Computed values

Q: What does r2SCAN meta-GGA give for Co1 Nb3 (No. 223)?
A: The density of states within about 0.4 eV of the Fermi level is 0.932 states/eV per atom, the shear modulus (Hill average) is 89.16 GPa, the Young's modulus (Hill average) is 233.3 GPa, the elastic constant C11 is 389.7 GPa, the elastic constant C12 is 109.4 GPa and the elastic constant C44 is 65.32 GPa.

Task: estimate the r²SCAN+SOC result for ordered Cs0.75Rb0.25F2 (No. 71).
Answer: density of states within about 0.4 eV of the Fermi level 0.621 states/eV per atom and energy of mixing from CsF2 and RbF2 in the I4/mmm structure 4.539 meV/atom